First-principles data

Calculations on Mg14SnY (Amm2) with HSE06 yield a density of states within about 0.4 eV of the Fermi level of 0.381 states/eV per atom.

With r2SCAN, we obtain for AlAsIn4P4 (Imm2) a lattice constant a of 4.134 Å, a lattice constant b of 4.144 Å and a lattice constant c of 29.33 Å.

Calculations on the (10-10) surface of Sc3RhAl3Si2 (P-62m) (22.8 Å film) with r2SCAN yield a density of states within about 0.2 eV of the Fermi level of 0.346 states/eV per atom.

With rev-vdW-DF2, we obtain for BaCuAs (I41md) (remark: doubtful: the gap is so narrow that the bands may be crossed or inverted) a theoretical smallest direct gap of 0.160 eV.

With PBEsol+DMFT, we obtain for F replacing O (F_O) (next to 1 Sc and 2 V) in O8Sc2V3 (C2/m) (site fraction 1/16) a largest lasting moment of a d shell in the paramagnet of 1.890 μB and a largest instantaneous moment of a d shell of 2.142 μB.

With r2SCAN, we obtain for the (110) surface of Cs2RbFeF6 (Fm-3m) (13.0 Å film) a theoretical band gap of 2.5 eV.

With LDA, we obtain for Cl4FeLi (I-4) a volume of 22 Å³ per atom.

Calculations on BiO6ScSr2 (P21/c) with HISS yield a theoretical widest gap near the Fermi level of 4.919 eV and a theoretical gap between filled and empty levels of 4.919 eV.

With r2SCAN, we obtain for Cr replacing Sn (Cr_Sn) in A15 SnTa3 (site fraction 1/8) a lattice constant a of 5.272 Å, a mean distance from the doped site to its 12 nearest neighbours of 2.861 Å and a change in volume per atom of -1.241 %.

With PBEsol, we obtain for neutral Ge on the Si site (Ge_Si) in GeHfN4Si (I212121) (28 atoms per supercell, pure elements as reference) a defect formation energy of 2.6 eV.

Calculations on the (1 1 0) Ag4Al surface (I4/m) (slab thickness = 13.5 Å) with HSE06 yield a density of states within about 0.2 eV of the Fermi level of 0.264 states/eV per atom.

Calculations on a sheet of NbMoSe2Te2 (Cm) (1 layer) with OFR2 (remark: doubtful: it includes the strain energy of another functional's geometry) yield an energy of formation of -0.6 eV per atom.

With PBEsol, we obtain for Co5NiPd2 (R3m) a density of states within about 0.4 eV of the Fermi level of 1.111 states/eV per atom, a spin polarisation near the Fermi level of -62.27 % and a largest spin moment on one atom of 1.796 μB.

With HSE06, we obtain for Bi2Pb2Se5 (P-3m1) a theoretical widest gap near the Fermi level of 0.950 eV and a theoretical gap between filled and empty levels of 0.950 eV.

Calculations on a 2D sheet of HfS8SnV2 (Pm) (1L) with LDA yield a density of states within about 0.2 eV of the Fermi level of 0.489 states/eV per atom, a spin polarisation near the Fermi level of 51.31 % and a largest spin moment on one atom of 0.874 μB.

Calculations on a neutral Al interstitial in Sc2Ga5Al (Pbam) (32-atom cell) with r2SCAN+SOC yield a density of states within about 0.4 eV of the Fermi level of 0.380 states/eV per atom.